Calculated properties

Compound & Space group & Case & Functional & Remark & Result \\
\hline
β-Sn2P2O7 & - & - & hybrid DFT (HSE06) & - & calculated band gap E_g 4.44 eV \\
Ba4CaCuSi8B4O28 & Fmm2 & - & PBE0 & the magnetic order is undecided & magnetic moment 0.02 μB per atom \\
ScSb2 & I4/mcm & - & DFT (r2SCAN) & - & bulk modulus 68 GPa \\
Ruddlesden–Popper Sr4V3O10 & - & u: 5.8, double counting: fixed, kelvin: 300 & r2SCAN+DMFT at 300 K with U = 5.8 eV and a fixed double counting, paramagnetic & - & DMFT gap in the paramagnetic phase 0.0 eV; largest screened local moment along one axis from paramagnetic DMFT 0.37 μB; largest DMFT instantaneous local moment m_inst along the spin quantisation axis 1.60 μB \\
ordered Zr0.75Ti0.25O2 & I-42m & - & DFT (r2SCAN) & - & high-frequency dielectric constant ε_∞ (r2SCAN) 5.25 \\
Y2Ni2Ga & Immm & - & DFT (r2SCAN) & - & heat of formation -0.55 eV atom⁻¹ \\
LaSbS3 (001) surface & Pna2_1 & - & DFT (r2SCAN) & - & γ_surf 0.34 J/m2 \\
BeSiAsP (011) surface & I2_12_12_1 & - & r2SCAN+rVV10 & - & γ_surf 1.31 J/m2 \\
HfMo2O8 & C2/m & - & r2SCAN+rVV10 & - & lowest optical phonon frequency at Γ 80 cm⁻¹; highest phonon frequency at Γ with the non-analytical term correction 1000 cm⁻¹; total (electronic + ionic) dielectric constant normal to the layers 12.13 \\
Cu2MgSnSe4 & I-42m & - & hybrid DFT (HSE06) & - & calculated band gap E_g 1.04 eV \\
Mg2Au3Ga & P-3m1 & - & DFT (r2SCAN) & - & average volume per atom 17.2 Å³/atom \\
MoFe2B4 (112) surface & Immm & - & DFT (r2SCAN) & - & work function Φ 4.81 eV \\
pyrochlore Lu2Hf2O7 & Fd-3m & - & hybrid DFT (HSE06) & - & calculated minimum direct band gap 4.20 eV \\
LiCd2InS4 & Pmn2_1 & - & DFT (r2SCAN) & - & calculated band gap E_g 2.23 eV \\
Nb3GaC2 & P6_3/mmc & - & DFT (r2SCAN) & - & crystallographic density D_x 7.72 g/cc; energy relative to the most stable decomposition products -12 meV/atom; cohesive energy E_c 6.86 eV atom⁻¹; DOS at E_F 0.26 per eV per atom \\
B20-type MnGe & - & - & DFT (r2SCAN) & - & modulus of rigidity (G) 58 GPa; Young modulus 138 GPa \\